formula, symmetry, case, theory, remark, result
alpha-CaAlF5, -, "F vacancy defect, frac. coords [0.22, 0.02, 0.61], Wyckoff symbol 8f", DD-RSH-CAM, -, transition level ε(+/0) measured from the VBM 10.78 eV; transition level ε(+/0) measured down from the CBM 3.59 eV; transition level ε(0/-) measured from the VBM 11.64 eV; transition level ε(0/-) measured down from the CBM 2.73 eV
ordered Mg0.25Cd0.75O, No. 47, Mg vacancy defect, HSE06, further charges may be stable, transition level ε(2+/2-) measured from the VBM 0.14 eV; transition level ε(2+/2-) measured down from the CBM 1.15 eV